Calculated properties

tetragonal ordered Ba$_{0.5}$Ca$_{0.5}$IrN (P$\bar{4}$m2), neutral calcium antisite on the iridium site (CaIr), 24-atom cell, from the pure elements by TM (remark: doubtful: it includes the strain energy of another functional's geometry) -> ΔE$_f$ 0.76 eV
monoclinic Li$_2$SnS$_3$ (C2/c), neutral missing tin atom (VSn) (site 2 of 2), 24-atom cell, from the pure elements by r2SCAN -> ΔE$_f$ 6.53 eV
trigonal Zr$_2$Ta$_3$WC$_6$ (P$\bar{3}$m1), neutral tungsten antisite on the zirconium site (WZr), 36-atom cell, from the pure elements by r2SCAN (remark: doubtful) -> ΔE$_f$ 2.62 eV
tetragonal SrNi$_4$SbAs$_2$ (P4/mmm), neutral hydrogen in an interstitial position (H$_{i}$), 32-atom cell, from the pure elements by SOGGA (remark: doubtful: it includes the strain energy of another functional's geometry) -> ΔE$_f$ 0.08 eV
tetragonal CaMg$_5$Y$_4$ (P4/mmm), neutral missing yttrium atom (VY) (8-fold site), 40-atom cell, from the pure elements by r2SCAN+D3(BJ) (remark: doubtful: it includes the strain energy of another functional's geometry) -> ΔE$_f$ 2.17 eV
rhombohedral ordered Ga$_{0.4}$Al$_{0.6}$N (R3m), neutral missing nitrogen atom (VN) (site 3 of 5), 40-atom cell, from the pure elements by r2SCAN+D3(BJ) -> ΔE$_f$ 4.33 eV
monoclinic ordered Sn$_{0.5}$Si$_{3.5}$C (Cm), neutral missing silicon atom (VSi) (site 6 of 7), 30-atom cell, from the pure elements by optB88-vdW (remark: doubtful: it includes the strain energy of another functional's geometry) -> ΔE$_f$ 2.43 eV
tetragonal ordered Mg$_{0.5}$Zn$_{1.5}$LaAl$_2$ (P$\bar{4}$m2), neutral interstitial zinc (Zn$_{i}$), 30-atom cell, from the pure elements by optPBE-vdW (remark: doubtful: it includes the strain energy of another functional's geometry) -> ΔE$_f$ 1.67 eV
tetragonal Ti$_5$Ru$_4$Zn (P4/mmm), neutral zinc antisite on the titanium site (ZnTi) (site 3 of 3), 40-atom cell, from the pure elements by r2SCAN -> ΔE$_f$ 0.98 eV
tetragonal Ca$_2$Cu$_3$ZnGa$_4$ (P$\bar{4}$m2), neutral gallium antisite on the copper site (GaCu) (5-fold site), 30-atom cell, from the pure elements by MACE-MPA-0 (machine-learned potential) -> ΔE$_f$ -0.23 eV
ordered Hf$_{0.75}$Zr$_{0.25}$S$_{0.5}$Se$_{1.5}$, neutral missing hafnium atom (VHf) (site 1 of 3) in a sheet, 36-atom cell, from the pure elements by HSE06 (remark: doubtful: it includes the strain energy of another functional's geometry) -> ΔE$_f$ 8.77 eV
tetragonal Rh$_4$Ni (I4/m), neutral nickel antisite on the rhodium site (NiRh), 30-atom cell, Rh-rich by HSE06 (remark: doubtful: it includes the strain energy of another functional's geometry) -> ΔE$_f$ -0.01 eV
trigonal SnSi$_5$ (P3m1), neutral hydrogen in an interstitial position (H$_{i}$), 36-atom cell, Sn-rich by MACE-MPA-0 (machine-learned potential) -> ΔE$_f$ 0.83 eV
Sc2Hf2Zr (R-3m), neutral Zr-on-Sc antisite, 35-atom cell, from the pure elements by HSE06 (remark: doubtful: it includes the strain energy of another functional's geometry) -> ΔE$_f$ -0.10 eV
tetragonal Sr$_2$Pd$_4$SnSb$_3$ (P$\bar{4}$m2), neutral missing palladium atom (VPd) (site 1 of 3), 30-atom cell, from the pure elements by r2SCAN+SOC (remark: doubtful: it includes the strain energy of another functional's geometry) -> ΔE$_f$ 1.13 eV
cubic Y$_4$Ir$_7$Ge$_6$ (Im$\bar{3}$m), neutral missing iridium atom (VIr) (4-fold site), 34-atom cell, from the pure elements by r2SCAN -> ΔE$_f$ 1.60 eV